Cs4In4Po3Te (space group Cm, monoclinic) by r2SCAN → average distance from the Cs site to its 8 nearest neighbors 3.974 Å